Calculated properties

HSE06@PBE predicts that the (100) Rb2S3 surface [Cmc21] (11.3-Å-thick slab) has an E_vac − E_CBM of 2.70 eV.
PET-OMat-S (machine-learned potential) gives HfTiSbP [P63mc] a polycrystalline shear modulus in the Voigt-Reuss-Hill approximation of 68.10 GPa, a polycrystalline Young's modulus (Hill) of 170.7 GPa, an elastic constant C11 of 177.0 GPa, an elastic constant C12 of 70.98 GPa, an elastic constant C13 of 88.00 GPa and an elastic constant C33 of 195.1 GPa.
PBE gives the (100) ordered In0.75Ga0.25Te surface [I-42m] (12.3-Å-thick slab) (remark: doubtful: it includes the strain energy of another functional's geometry) a surface formation energy of 0.13 J/m^2.
PBEsol predicts that Nb4SiGe2Sn3 [Imm2] has a theoretical density of 7.279 g/cm^3, an average nearest-neighbor distance of 2.587 Å, a lattice parameter along the a axis of 3.693 Å, a lattice constant b of 5.190 Å, a lattice constant c of 21.45 Å and an average distance from Si to its 4 nearest neighbors of 2.519 Å.
PBE predicts that a neutral Te vacancy (6-fold site) in a sheet of GeBi2Se2Te2 (28-atom cell) (remark: doubtful) has an E_vac − E_CBM of 4.94 eV.
SevenNet-l3i5 (machine-learned potential) gives Se_Te (3-fold site) in sylvanite (AuAgTe4) (1 out of 16) an energy of substitution of -0.01 eV.
PBE predicts that the (100) surface of GaAlS3 [C2/m] (15.1 Å film) has an average nearest-neighbor distance of 2.332 Å, a slab thickness d between the centres of the outermost atoms of 13.04 Å and a minimum nearest-neighbour distance of 2.279 Å.
PBE0@PBE predicts that the (110) NaCl-type AgI surface (12.7-Å-thick slab) has an E_vac − E_CBM of 3.73 eV.